Compound & Space group & Case & Theory & Remark & Result & experiment \\
\hline
monoclinic Fe9Al2In10 & No. 5 & - & PBEsol & - & formation enthalpy 0.06 eV atom⁻¹ & - \\
monoclinic Ca2Ta2O7 & No. 12 & vanadium-for-Ta substitution, 1 in 6 & PBEsol & - & theoretical largest energy gap near the Fermi level 3.372 eV; theoretical ε(lowest unoccupied) − ε(highest occupied) 3.372 eV & - \\
tetragonal ZrGeO4 & No. 88 & B_Ge, 1 in 8 & r2SCAN & - & theoretical largest energy gap near the Fermi level 3.923 eV; theoretical ε(lowest unoccupied) − ε(highest occupied) 0.000 eV & - \\
orthorhombic GdSI & No. 59 & isolated sheet, 1 layer & HSE06+D3(BJ) & - & conduction-band effective mass 0.53 m₀ & - \\
tetragonal La2Ru3RhGe4 & No. 115 & neutral La_Ru (site 1 of 3), 30-atom cell, from the pure elements & r2SCAN+SOC & doubtful: it includes the strain energy of another functional's geometry & ΔEf 2.92 eV & - \\
trigonal IrCo4Ag3 & No. 156 & - & r2SCAN & - & formation enthalpy 0.18 eV atom⁻¹ & - \\
tetragonal NbMnRh6 & No. 123 & neutral V_Rh (site 2 of 2), 32-atom cell & r2SCAN & - & average outward displacement of the defect's nearest neighbors -0.022 Å; largest displacement of a host atom 0.087 Å & - \\
rhombohedral CaTiO3(10-11) surface & No. 148 & 4.4 Å film & HSE06 & - & theoretical smallest direct gap 4.940 eV & bulk CaTiO3 (orthorhombic perovskite, Pnma): smallest direct gap 3.5 eV (Gamma-Gamma, approximate) \\
rhombohedral CBiO3 & No. 166 & isolated sheet, 1 layer & SevenNet-l3i5+D3(BJ) (machine-learned potential) & - & energy of cleavage 0.45 J/m² & - \\
Ru2CuAl3 & - & film with its surfaces parallel to the (010) planes, about 12 Å thick ({110} on the underlying cubic axes) & HSE06 & - & workfunction 4.79 eV & - \\
CuZnF5 & C2/c & neutral Zn vacancy, 28-atom cell & PBEsol+DMFT & not the ground state & max. long-lived d moment (PM state) 1.678 μB; instantaneous d-shell moment (maximum over sites) 1.772 μB & - \\
cubic Co7Pt & No. 225 & Cu_Pt, 1 in 4 & LDA & - & electronic DOS in a window of about ±0.4 eV centered on the Fermi energy 1.243 states/eV per atom; spin polarisation near the Fermi level -58.56 %; total spin magnetic moment of the cell 46.7 μB; largest local magnetic moment (spin contribution) 1.739 μB & - \\
monoclinic Ga3TeSeS & No. 8 & isolated sheet, 2 layers & LDA & - & conduction-band effective mass 0.17 m₀ & - \\
monoclinic NaSbS2(001) surface & - & 14.2 Å film & PBEsol & - & surface formation energy 0.25 J/m² & - \\
pyrite-type PbO2(110) surface & No. 205 & 3.8 Å film & LDA & - & IP 7.63 eV & - \\
rhombohedral MgCu2Se2 & No. 166 & - & PBEsol & - & volume 17.6 Å³ per atom & - \\
triclinic Nb4Ru5Ir(100) surface & No. 2 & 8.9 Å film & r2SCAN & - & workfunction 4.17 eV & - \\
RbKAg2Te2 & P-3m1 & - & SG4 & - & conduction-band effective mass 0.06 m₀ & - \\
tetragonal Sr2CaPd3Sb4 & No. 115 & neutral Pd_Sb (site 2 of 3), 30-atom cell & r2SCAN & - & electronic DOS in a window of about ±0.4 eV centered on the Fermi energy 0.425 states/eV per atom & - \\
Mg3N2 & R-3c & (11-20) surface, 5.4 Å film & PBEsol+D3(BJ) & doubtful: it includes the strain energy of another functional's geometry & surface formation energy 2.05 J/m² & - \\
monoclinic ordered Ba0.75Ca0.25ZnSn & No. 12 & - & PBEsol & doubtful: the cell and its end members may not have kept one structure & mixing energy relative to CaZnSn and BaZnSn in the P63mc structure 23.26 meV/atom & - \\
tetragonal K5HBr4 & No. 139 & - & r2SCAN & - & lattice parameter a 4.617 Å; lattice constant c 32.24 Å; theoretical density 2.494 g cm⁻³; mean nearest-neighbour distance 3.154 Å; shortest nearest-neighbor distance 2.989 Å & - \\
tetragonal SrAuZn3 & No. 107 & - & PET-OMat-S (machine-learned potential) & - & compression modulus 55 GPa & - \\
orthorhombic Ga5AlP6 & No. 25 & neutral Al_P (site 2 of 4), 24-atom cell, from the pure elements & r2SCAN+D3(BJ)-ATM & doubtful & ΔEf 3.35 eV & - \\